DFT results

Calculations on MgSc₂N(101̄0) (space group #194) (d_slab = 11.1 Å) with DFT-LDA (remark: doubtful: it includes the strain energy of another functional's geometry) yield a surface energy of 1.58 J/m^2.
Calculations on indium on the hafnium site (In_Hf) in Sr₂HfPtO₆ (space group #12) (site fraction 1/4) with r2SCAN meta-GGA yield an a-axis length of 9.822 Å, a b-axis lattice constant of 5.659 Å, a c of 5.736 Å, a ⟨d⟩ from the doped site to its 6 NNs of 2.115 Å and a per-atom volume change ΔV/V0 of 0.325 %.
With DFT (PBEsol), we obtain for the (100) surface of VO (space group P4/nmm) (12.6 Å film) a N(E) within ~0.2 eV of EF of 0.639 states/eV per atom.
With DFT (PBEsol), we obtain for Sc4CoAl3 (space group P4/mmm) a N(E) within ~0.4 eV of EF of 0.520 states/eV per atom, a spin polarisation near the Fermi level of 3.85 % and a maximum local spin moment of 0.823 Bohr magnetons.
With r²SCAN+SOC, we obtain for a neutral Zr vacancy (next to 2 Ge and 2 Si) in Zr3GeSi (space group C2/m) (30-atom cell, from the pure elements) (remark: doubtful: it includes the strain energy of another functional's geometry) a defect formation enthalpy ΔHf of 3.24 eV.
Calculations on vanadium on the aluminum site in chalcopyrite AgAlTe₂ (site fraction 1/8) with r2SCAN meta-GGA yield an energy of substitution of 0.77 eV.
With r2SCAN meta-GGA, we obtain for CsLaSTe (space group R3m) an average volume per atom of 37.9 Å3/atom.
Calculations on CaScSe₂(101̄0) (space group #166) (d_slab = 4.5 Å) with HSE06 hybrid DFT yield a calculated electronic band gap of 0.00 eV.
With r2SCAN meta-GGA, we obtain for Fe₂CoNi(110) (space group #47) (d_slab = 4.0 Å) (remark: doubtful: it includes the strain energy of another functional's geometry) a surface energy of 2.11 J/m^2.
With PBEsol+DMFT, we obtain for SrNi₂F₆(112̄0) (space group #162) (d_slab = 5.2 Å) a largest persistent d-electron local moment in the paramagnet of 1.932 Bohr magnetons and a maximum short-time (τ = 0) d-shell moment of 1.949 Bohr magnetons.
Calculations on LiCuAlGaSe₄ (space group #82) with HSE06 hybrid DFT yield a ΔEf of -0.92 eV atom⁻¹.
Calculations on Ni₇GaP₂(100) (space group #139) (d_slab = 7.2 Å) with HSE06 hybrid DFT yield a N(E) within ~0.2 eV of EF of 0.316 states/eV per atom.
With HSE06 hybrid DFT, we obtain for RuRh₄Pt₄(100) (space group #139) (d_slab = 8.2 Å) a N(E) within ~0.2 eV of EF of 0.811 states/eV per atom.
With r2SCAN meta-GGA, we obtain for Cd2ZnS2Te (space group Cm) a ΔEf of -0.73 eV atom⁻¹.
With PET-OMat-S+D3(BJ) (machine-learned potential), we obtain for a neutral aluminum vacancy (V_Al) (next to 1 As and 3 Sb) in Ga₂AlAsSb₂ (space group #6) (24-site supercell, all Δμ = 0 relative to the elemental phases) a defect formation enthalpy ΔHf of 2.09 eV.
Calculations on BaSn2Ge2 (space group I4/mmm) with mBEEF (remark: doubtful: it includes the strain energy of another functional's geometry) yield a ΔEf of -0.28 eV atom⁻¹.
With PBEsol+DMFT, we obtain for chromium on the magnesium site (Cr_Mg) (4-fold site) in Mg₂SiO₄ (space group #36) (site fraction 1/12) a largest persistent d-electron local moment in the paramagnet of 3.884 Bohr magnetons and a maximum short-time (τ = 0) d-shell moment of 3.934 Bohr magnetons.
Calculations on the (001) surface of ZrTa4C5 (space group I4/mmm) (11.2 Å film) with r2SCAN meta-GGA yield a workfunction of 3.49 eV. As measured, Ta0.8Zr0.2C (alloy) has a work function of 4.01 eV (polycrystal, 1800 K, effective work function for A = 120 A/cm2/K2, vacuum hot-pressed, thermionic emission).
With DFT-LDA, we obtain for silver on the iron site (Ag_Fe) in L21 Co₂FeAl (site fraction 1/8) (remark: doubtful: it includes the strain energy of another functional's geometry) an energy of substitution of 1.83 eV.
Calculations on Th₂Pb₂IBr₁₁ (space group #1) with r2SCAN meta-GGA yield a mean clamped-ion dielectric constant of 4.026 and an orientationally averaged refractive index in the long-wavelength limit of 2.006.
Calculations on Cu₂HgGeSe₂Te₂ (space group #5) with r²SCAN+SOC (remark: doubtful: the average over energy may be far from the value at the Fermi level itself, and can even change the other way) yield a N(E) within ~0.4 eV of EF of 0.096 states/eV per atom.
Calculations on V₂MoS₆ (space group #12) with PET-OMat-S (machine-learned potential) (remark: doubtful: it includes the strain energy of another functional's geometry) yield a ΔEf of -0.79 eV atom⁻¹.
Calculations on LuBiO₄(001) (space group #13) (d_slab = 10.8 Å) with HSE06 hybrid DFT yield a calculated electronic band gap of 2.56 eV.
Calculations on a slab model of the (101) surface of WRh₃Al₂ (thickness ≈ 11 Å, indexed as {301} in the underlying tetragonal cell, Ti substituted for the outermost Al) with HSE06 hybrid DFT yield a N(E) within ~0.2 eV of EF of 0.259 states/eV per atom.
With DFT-LDA, we obtain for arsenic on the selenium site (As_Se) (site 2 of 2) in Ti₃S₄Se₂ (space group #156) (site fraction 1/8) a N(E) within ~0.4 eV of EF of 0.301 states/eV per atom.
With HISS, we obtain for rhodium on the vanadium site (Rh_V) in A15 V₃Ge (site fraction 1/24) a N(E) within ~0.4 eV of EF of 0.589 states/eV per atom.
Calculations on indium on the tin site (In_Sn) in Ni₂SnAs (space group #59) (site fraction 1/8) with SevenNet-l3i5 (machine-learned potential) yield an energy of substitution of 0.13 eV.
With AM05, we obtain for LaLu₃Al₄O₁₂ (space group #229) (remark: doubtful: it includes the strain energy of another functional's geometry) an excess enthalpy over a mechanical mixture of Pm3̄m LaAlO₃ and Pm3̄m LuAlO₃ of 3.194 meV per atom.
Calculations on orthorhombic La₂CoO₄ (space group #64) with WC (remark: doubtful: it includes the strain energy of another functional's geometry) yield a ΔEf of -2.77 eV atom⁻¹.
Calculations on VCrRuGa(110) (space group #216) (d_slab = 6.3 Å) with DFT (PBEsol) (remark: doubtful) yield a mean nearest-neighbour distance of 2.472 Å, a vertical distance between the film's topmost and bottommost nuclei of 4.690 Å and a min. internuclear distance of 2.345 Å.
With HSE06 hybrid DFT, we obtain for the (11-20) surface of Al2B2P3As (space group P3m1) (8.8 Å film) a calculated min. direct gap of 1.607 eV.
Calculations on a nanosheet of ZrTiSe₂Te₂ (space group #6) (1L) with r²SCAN+D3(BJ) yield a cleaving energy of 0.37 J/m^2.